Simulation summary

r2SCAN with semicore states predicts that an O atom (bonded to 3 In and 1 Zn at 2.05 to 2.61 Å) in amorphous InGaZnO4 of low density (4.75 g/cm³) (defect-free, quenched sample 8) (remark: such values missed their lab check; a learned potential made the glass) has a ¹⁷O quadrupole coupling constant (C_Q) of -2.78 MHz.